We ran r2SCAN+rVV10 on PtIr2(NH3)10Cl10 in C2/m and found that its conduction-band effective mass along b is 0.25 mₑ and its electron m* (∥ a) is 1.3 mₑ.
When monoclinic cesium lithium sulfate is calculated with r²SCAN, the electron effective mass at 9° from the a axis is 0.52 mₑ, the electron effective mass along a direction 9° from the reciprocal axis c* is 0.53 mₑ and the conduction-band effective mass along b is 0.58 mₑ.
When Na2Si2S5 in #63 is calculated with r²SCAN, the electron effective mass along c is 0.61 mₑ, the electron m* (∥ a) is 2.0 mₑ and the conduction-band effective mass along b is 2.1 mₑ.
We ran r2SCAN+rVV10 on Li2BaSiSe4 in #121 and found that its me* (∥ ab) is 0.44 mₑ and its electron effective mass along c is 0.35 mₑ.
When CsPd2F5 in Imma is calculated with r²SCAN, the electron effective mass along c is 3.6 mₑ, the electron m* (∥ a) is 5.5 mₑ and the conduction-band effective mass along b is 6.1 mₑ.
We ran r²SCAN on ZnInRhO4 in Imma and found that its conduction-band effective mass along b is 0.49 mₑ, its electron effective mass along c is 0.51 mₑ and its electron m* (∥ a) is 0.62 mₑ.
When TlGeICl2 in #8 is calculated with r2SCAN+rVV10, the electron effective mass along c is 0.055 mₑ, the electron effective mass perpendicular to the bc plane is 1.6 mₑ and the conduction-band effective mass along b is 1.7 mₑ.
When double perovskite Ca2CrTaO6 is calculated with r2SCAN+U, the conduction-band effective mass along b is 0.72 mₑ, the electron m* (∥ a) is 0.72 mₑ and the electron effective mass perpendicular to the ab plane is 2.3 mₑ.
We ran r2SCAN+rVV10 on C15H15N3OS in #2 and found that its electron effective mass at 2° from the a axis is 1.4 mₑ, its electron mass 8° off the [011] direction is 6.5 mₑ and its electron mass 4° off the [01−1] direction is 37 mₑ.
We ran r²SCAN on Ca2InRuO6 in #14 and found that its electron effective mass along a direction 14° from the reciprocal axis c* is 1.6 mₑ, its electron effective mass at 14° from the a axis is 2.0 mₑ and its conduction-band effective mass along b is 2.1 mₑ.
We ran r2SCAN+rVV10 on C12H12N2O4 in #9 and found that its electron m* (∥ a) is 11 mₑ.
We ran r²SCAN on Ca2MgMoO6 in #14 and found that its conduction-band effective mass along b is 1.5 mₑ, its electron effective mass at 5° from the a axis is 1.9 mₑ and its electron effective mass along a direction 5° from the reciprocal axis c* is 2.5 mₑ.
We ran r2SCAN+rVV10 on C11H10N4O3 in P-1 and found that its electron mass 7° off the [011] direction is 4.2 mₑ, its electron mass 25° off the [01−1] direction is 8.9 mₑ and its electron effective mass at 19° from the a axis is 22 mₑ.
When CaAl2Se4 in #66 is calculated with r2SCAN+rVV10, the electron m* (∥ a) is 0.26 mₑ, the electron effective mass along c is 0.82 mₑ and the conduction-band effective mass along b is 1.4 mₑ.
When Sr2CuAgSb2 in #187 is calculated with r2SCAN+rVV10, the me* (∥ ab) is 0.21 mₑ and the electron effective mass along c is 1.4 mₑ.
We ran r²SCAN on Sc4Ti3O12 in #1 and found that its me* at 19° from c is 2.6 mₑ, its electron effective mass at 13° from the a axis is 5.0 mₑ and its electron effective mass m* along a direction tilted 12° from the reciprocal axis b* is 12 mₑ.
When monoclinic Cu2SiS3 in Cc is calculated with r²SCAN, the electron effective mass along a direction 6° from the reciprocal axis c* is 0.23 mₑ, the electron effective mass at 6° from the a axis is 0.40 mₑ and the conduction-band effective mass along b is 0.43 mₑ.
We ran r²SCAN on In2F3 in P-1 and found that its electron effective mass m* along a direction tilted 14° from the reciprocal axis b* is 0.11 mₑ, its electron mass 18° off the [101] direction is 0.61 mₑ and its electron effective mass at 9° from the a axis is 0.82 mₑ.
When C24H30B2N2O2 in #2 is calculated with r2SCAN+rVV10, the electron effective mass at 2° from the a axis is 1.2 mₑ and the electron effective mass m* along a direction tilted 6° from the reciprocal axis b* is 41 mₑ.
When Hg3SnO2F6 in #164 is calculated with r2SCAN+rVV10, the me* (∥ ab) is 0.51 mₑ and the electron effective mass along c is 0.97 mₑ.
When Cs4PdGe2O7 in #2 is calculated with r²SCAN, the electron mass 7° off the [011] direction is 1.6 mₑ, the effective mass of conduction electrons along a direction inclined 8° to the reciprocal lattice vector a* is 6.4 mₑ and the electron mass 4° off the [01−1] direction is 19 mₑ.
When RbKZrO3 in #15 is calculated with r²SCAN, the conduction-band effective mass along b is 0.48 mₑ, the electron mass 18° off the [101] direction is 0.49 mₑ and the me* at 21° from c is 0.55 mₑ.
We ran r2SCAN+rVV10 on BaAg2PbCl6 in R3 and found that its me* (∥ ab) is 1.0 mₑ and its electron effective mass along c is 1.0 mₑ.
When potassium disilicate (K2Si2O5) in #9 is calculated with r²SCAN, the electron effective mass at 18° from the a axis is 0.50 mₑ and the effective mass of electrons in the plane perpendicular to that direction is 0.53 mₑ.